Computed values

- tetragonal ordered Ga0.5Al0.5Sb (space group No. 115), Rh_{Al} center, ordered alloy: HSE06 hybrid DFT r_min(Rh–Sb), charge state q = +1 2.55 angstrom, off-centre displacement of the Rh atom at charge +1 0.02 angstrom, r_min(Rh–Sb), charge state q = 0 2.53 angstrom, off-centre displacement of the Rh atom at charge 0 0.27 angstrom, r_min(Rh–Sb), charge state q = -1 2.53 angstrom, off-centre displacement of the Rh atom at charge -1 0.19 angstrom